r²SCAN + spin-orbit coupling run on RhInSr₃O₆ (R3̄c) finished: spin splitting ΔEVB = 0.00 meV, spin-splitting parameter α of the valence band = 0.00 eV Å, conduction-band spin splitting Δc = 0.00 meV, SOC-induced spin-splitting parameter α (conduction band) = 0.00 eV Å
r²SCAN+rVV10 run on 1T-VSe₂ finished: principal EFG component Vzz at the V site = -4.04 ×10²¹ V/m², quadrupole asymmetry parameter for vanadium = 0.00, size of the V NMR quadrupolar coupling CQ = 5.08 MHz, position of the highest-frequency peak in the vanadium NQR spectrum = 1.09 MHz, principal EFG component Vzz at the Se site = -9.23 ×10²¹ V/m², quadrupole asymmetry parameter for selenium = 0.00